Computed values

When a neutral N-on-C antisite defect (N_C) in orthorhombic NaHCN2 in No. 57 (40-atom cell) is calculated with r²SCAN, the net spin magnetic moment per cell is 1 Bohr magnetons and the maximum local spin moment is 0.265 Bohr magnetons. We ran HSE12s on Mo3Rh in Pm-3n and found that its N(E) within ~0.4 eV of E_F is 0.903 states/eV per atom.